1. CFCOH on the (0001) surface of ruthenium: optB88-vdW//rev-vdW-DF2 (remark: the same calculation in rev-vdW-DF2 missed its lab check) E_ad (negative = bound) -4.35 eV, formation energy relative to H₂O(g), CH₄(g), HF(g) and H₂(g) 2.72 eV
2. vacancy-compensated Gd-doped Hf₀.₅Zr₀.₅O₂ (monoclinic, P21/c) with 6.25% Gd on cation sites and 1.56% vacancies on O sites, film constrained in plane to the (001) net of the polar phase, biaxially strained by +3%, own lowest-energy orientation, alloy modeled by one Hf₁₅Zr₁₅Gd₂O₆₃ SQS: PBEsol (remark: not checked against measurements) mean strain-clamped static permittivity, electronic plus ionic 19.6, static permittivity normal to the film at fixed strain, with its long axis in the film's plane and its twofold axis in the film's plane 21.4, mean optical dielectric constant 5.03, minimum principal value of the static relative permittivity tensor at fixed strain 17.1, median principal value of the static relative permittivity tensor, constant strain 20.3, largest principal low-frequency dielectric constant, clamped (fixed strain) 21.4
3. the reaction CH2OH* → CHOH* + H* on Al-terminated RuAl(100): harmonic transition-state theory on rev-vdW-DF2 (remark: this method missed its lab check on barriers) log10 k_fwd (s⁻¹) at 200 °C -5.7, log10 k_fwd (s⁻¹) at 300 °C -2.4, log10 k_fwd (s⁻¹) at 400 °C -0.1, log10 k_b (s⁻¹ per site, unit coverages) at 300 °C 6.2
4. gas-phase dissociation TiCl2(OtBu)⁺ → TiCl(OtBu)⁺ + Cl: ωB97M-V//ωB97X-D3(BJ) (remark: not checked against measurements) ΔE_diss(0 K) 3.59 eV
5. Mn at the coincidence interface of Cu(001) with TiN(001), one solute atom per 0.83 nm², matched at 13:9 surface cells, rotated by 33.7°, TiN strained by 1.5% and 1.5%: RPBE (remark: the same calculation in r2SCAN missed its lab check; an idealized interface, with no sites tried inside the TiN) solute-induced change in the work of separation per solute atom in the Rice-Wang model, solute on the Cu side after fracture (negative = embrittling) 0.57 eV
6. Pca2_1 ZrO₂ (011) slab in vacuum (12 cation layers), polar axis [001], positive face: F⁻ added, negative face: O → F, 1 each per 38 Å²: r2SCAN+rVV10 (remark: not checked against measurements) mean nearest-neighbor cation–anion distance in cation layer 1 from the polarization's positive face 2.084 Å, mean nearest-neighbor cation–anion distance in cation layer 2 from the polarization's positive face 2.142 Å, mean nearest-neighbor cation–anion distance in cation layer 3 from the polarization's positive face 2.151 Å, mean nearest-neighbor cation–anion distance in cation layer 4 from the polarization's positive face 2.149 Å, mean nearest-neighbor cation–anion distance in cation layer 5 from the polarization's positive face 2.148 Å, mean nearest-neighbor cation–anion distance in cation layer 6 from the polarization's positive face 2.148 Å
7. gaseous Mo(CO)(PH3), name: carbonyl(phosphine)molybdenum: r2SCAN-D4//ωB97X-D3(BJ) (remark: not checked against measurements) anion VDE (rearranged anion structure) 2.03 eV
8. alpha-aluminum(III) oxide (R3̄c, no. 167), substitutional Ga on the Al site (Ga_Al), charge +1, spin 1/2, about C1 symmetry, nucleus: Al with 6 O at 1.85 to 1.97 Å, 3.33 Å from the atom with the most spin: DD-PBE0 on HSE06 geometries net unpaired spin inside the atomic Voronoi polyhedron -0.001 electrons
9. single gas-phase pair of neutral P and Co atoms, for the lowest-energy unrestricted determinant found: scalar-relativistic Hartree-Fock (remark: unlike r2SCAN's) number of excess majority-spin electrons at a distance of 1.1 Å 4, number of excess majority-spin electrons at a distance of 1.2 Å 4, number of excess majority-spin electrons at a distance of 1.3 Å 4, number of excess majority-spin electrons at a distance of 1.4 Å 4, number of excess majority-spin electrons at a distance of 1.5 Å 4, number of excess majority-spin electrons at a distance of 1.8 Å 2
10. the gas-phase dissociative electron attachment e⁻ + Mg(NH2)(NEtMe) → Mg(NEtMe)⁻ + NH2: B2GP-PLYP-D3(BJ)//ωB97X-D3(BJ) (remark: not checked against measurements) 0 K thermochemical threshold energy 2.53 eV
11. α-quartz silicon(IV) oxide (P3₂21, no. 154), pair made of substitutional As on the Si site and an O monovacancy (As_Si–V_O), total magnetic moment 1 μB for q = 0 and 0 μB for q = -1: HISS (remark: such values missed their lab check) Franck–Condon shift d_FC in charge state 0, from the geometry of charge state -1 1.71 eV, Huang–Rhys factor on the q = 0 potential energy surface, starting from the q = -1 structure 65, accepting-mode phonon energy ħΩ for charge state 0, along the 0/-1 configuration coordinate 22 meV, Franck–Condon shift d_FC in charge state -1, from the geometry of charge state 0 1.75 eV, Huang–Rhys factor on the q = -1 potential energy surface, starting from the q = 0 structure 62, accepting-mode phonon energy ħΩ for charge state -1, along the 0/-1 configuration coordinate 24 meV
12. InGaZnO₄ (amorphous, low density, 5.53 g/cm³), O atom (bonded to 2 In and 2 Zn; 2.67 Å from the defect) at an O vacancy holding two H (charge 0; as two H on metals; the missing O was bonded to 4 In; nearest metals In at 2.1 Å, In at 2.3 Å, In at 2.3 Å, In at 2.5 Å and Zn at 3.5 Å): LAK on r2SCAN geometries (remark: such values missed their lab check; a learned potential made the glass; the structure isn't a minimum in HSE06) ¹⁷O C_Q 1.46 MHz
13. Ga-Zn-O in the amorphous phase (Ga:Zn at. ratio 1:2), O atom (bonded to 4 Zn; 3.04 Å from the defect) at interstitial H (charge -1; as H on metal; nearest metals Zn at 1.7 Å, Zn at 1.7 Å, Zn at 2.8 Å, Ga at 2.8 Å and Zn at 3.1 Å): r²SCAN (remark: not checked against measurements; a learned potential made the glass; usually not the lowest form at this charge; without the cell's charged background, about 0.2 eV higher per unit of positive charge; with the core hole its sign may differ) initial-state oxygen 1s core-electron binding energy minus its mean value in the film without defects -0.12 eV, O 1s binding energy shift in the initial-state approximation, relative to the same atom without the defect -0.24 eV
14. clean W(110) vs. AlN(0001) with 75% of the top-layer Al atoms capped by NH₂ and the other 25% by NH₃, initial uptake of tetrakis(dimethylamido)hafnium after the inhibitor acetic acid (100 Pa; a layer with a one-molecule gap in each cell wherever it stays), precursor partial pressure 10 Pa: transition-state theory on r2SCAN+rVV10 (no better than guessing on published processes) (remark: this method missed its lab check on sticking probabilities; first steps on ideal surfaces, not a film's selectivity; this approach missed its lab check on selectivity; uptake on W(110) is rough) log10[uptake rate on W(110) / uptake rate on AlN] at 150 °C -21.1, log10[uptake rate on W(110) / uptake rate on AlN] at 250 °C -17.5, log10[uptake rate on W(110) / uptake rate on AlN] at 350 °C -15.1
15. gas-phase ligand-exchange TS for MoF₆ + AlCl₃ → MoClF₅ + AlCl₂F, step 2 of 2 on the singlet surface: ωB97X-D3(BJ) Al–F distance (bond formed in the reaction) 1.67 Å, MBO of the Al–F bond that forms in the reaction 1.00
16. Ca-substituted polar orthorhombic Hf₀.₅Zr₀.₅O₂ with Ca on 3.12% of cation sites and 1.56% of the O sites vacant to compensate it, fully relaxed, one Zr₁₆Hf₁₅CaO₆₃ SQS, uniform switching through the tetragonal P4_2/nmc structure: r2SCAN+rVV10 average anion displacement relative to the cations 0.530 Å, effective charge per anion over the polarisation reversal path -1.96 e